Calculated properties

Au2S3Si in P2_1/c, No. 14; HSE06; calculated smallest valence-to-conduction band separation at the same k-point: 2.97 eV
AlCOY in R-3m, No. 166; HSE06; calculated smallest valence-to-conduction band separation at the same k-point: 2.12 eV; calculated E_g (with SOC): 1.42 eV
CuAu-ordered CuGaS2 in P-4m2, No. 115; HSE06; calculated smallest valence-to-conduction band separation at the same k-point: 1.74 eV; density: 4.34 g/cm^3; energy relative to competing phases: 12 meV per atom; vs experiment: CuGaS2 (chalcopyrite, I-42d): band gap 2.53 eV (298 K, direct), density 4.38 g/cm³ (298 K)
Ag2HgSiTe4 in I-4; HSE06; calculated smallest valence-to-conduction band separation at the same k-point: 1.16 eV
La2Ti2O7 in Cmc21; r2SCAN; calculated smallest valence-to-conduction band separation at the same k-point: 3.43 eV; vs experiment: La2Ti2O7 (monoclinic perovskite, P21): band gap 3.8 eV
cubic O3SrTi; r2SCANh; calculated smallest valence-to-conduction band separation at the same k-point: 3.47 eV; calculated E_g (with SOC): 3.09 eV; density: 5.15 g/cm^3; energy relative to competing phases: -48 meV per atom; vs experiment: smallest direct gap 3.75 eV (cubic perovskite), band gap 3.25 eV (cubic perovskite), density 5.13 g/cm³ (specific gravity)
Ca3SnTe4 in P4/mmm, No. 123; HSE06; calculated smallest valence-to-conduction band separation at the same k-point: 1.00 eV; density: 4.78 g/cm^3; energy relative to competing phases: 10 meV per atom
As2Cs2Si in Ibam, No. 72; r2SCAN; calculated smallest valence-to-conduction band separation at the same k-point: 1.85 eV